DFT results

Formula & Case & Functional & Remark & Segregation energy from its most stable site in bulk Rh (negative if bound) (most stable site) [eV] \\
\hline
H solute at the Rh Σ5(210)[001] STGB (fcc) & solute coverage of 1.24 nm⁻² & r2SCAN & this method missed its lab check & -0.46 \\